Simulation summary

- Ge3Si6C(010) slab (space group Cm), 5.6 Å thick: PBEsol WF 4.86 eV
- ScAlSb2 (space group R3m), Zr-on-Sc substitution (Zr_Sc), 1/7 substitution: HSE06 (remark: doubtful) net magnetic moment of the simulation cell (spin only) 1 μ_B
- InGaAl2O6 (space group R3), neutral Al vacancy defect (Vac_Al) (site 1 of 2), 40-atom host supercell: PBEsol average outward displacement of the defect's nearest neighbors 0.185 Å, displacement d_max of the most displaced host atom 0.384 Å
- Sc2InAlN4(010) slab (space group C2/m), 7.9 Å thick: PBEsol (remark: doubtful: it includes the strain energy of another functional's geometry) γ_surf 2.45 J/m2
- InGaSe2 (space group Pm): PET-OMat-S+D3(BJ) (machine-learned potential) bulk modulus 28 GPa
- LiRhAl2(110) slab (space group Fm-3m), 8.5 Å thick: PBEsol γ_surf 1.48 J/m2
- Ga2AlPSb2 (space group P3m1): PW91 density of states N(E) averaged over approximately EF ± 0.4 eV 0.062 states/eV per atom
- GaAl4P5(11-20) slab (space group R3m), 7.7 Å thick: LDA E_vac − E_CBM 4.62 eV
- FeNiTe2 (space group P-3m1): PBEsol (remark: doubtful) E_form -0.11 eV/atom
- body-centered cubic Au(111) slab, 8.4 Å thick: PBE density of states N(E) averaged over approximately EF ± 0.2 eV 0.330 states/eV per atom
- MgZrTiO5 (space group Amm2), N-on-O substitution (N_O) (next to 2 Mg and 2 Ti), x_N = 10%: PBEsol (remark: doubtful: two programs disagree under PBEsol) largest local magnetic moment (spin contribution) 0.480 μ_B
- Sn2SSe3 (space group P2/m), Sb-on-Sn substitution (Sb_Sn) (site 3 of 4), x_Sb = 12.5%: HSE06 (remark: doubtful) net magnetic moment of the simulation cell (spin only) 0.500 μ_B, largest local magnetic moment (spin contribution) 0.075 μ_B